Computed values

w-BN (P63mc), at 300 K | r2SCAN meta-GGA | intragrain lattice thermal conductivity along a for a grain size of 100 nm 190 W m-1 K-1 | b-axis κph within one 100 nm crystallite 190 W m-1 K-1 | c-axis lattice thermal conductivity of a single 100 nm grain 180 W m-1 K-1